Hf6TiMnPd4 (space group I4mm), +1.5% shear strain between [110] and [001] / PBEsol (remark: not the ground state) / net magnetization 0.2 μB/atom
MgAsP (space group C222, No. 21), shear strain of +1.5% between the [001] and [010] directions / AK13 / onset energy of strong light absorption (abs. coeff. 10/μm) 2.882 eV / reflectivity at 589 nm 25.89 % / n at 589 nm 3.072 / Im(ñ) at 589 nm 0.007 / n at 193 nm 1.970 / Im(ñ) at 193 nm 2.196
FeGaO4 (space group I41md, No. 109), +1.6% biaxial strain in (001), no Poisson relaxation / PBEsol / net magnetization 0.0 μB/atom
Ca2HgO3 (space group Immm) / r2SCAN / elastic Debye temperature θD 304.3 K
FrCrS2 (space group R-3m), spins tetrahedral / r2SCAN / net magnetization 0.0 μB/atom
Zn6STe5 (space group P3m1, No. 156) / M06-2X / calculated energy band gap 4.0 eV
Be2SnPbAs4 (space group I-4), at 3 GPa / HSE06 / lattice parameter along the a axis 5.558 Å / lattice parameter c 11.20 Å / density ρ 6.179 g/cm³ / mean nearest-neighbour distance 2.329 Å / shortest Be–neighbor distance in the first coordination shell 2.229 Å / longest Be–neighbour distance in the first coordination sphere 2.240 Å
CaLa5S8 (space group I-4, No. 82) / TM / V/N 23 Å³ per atom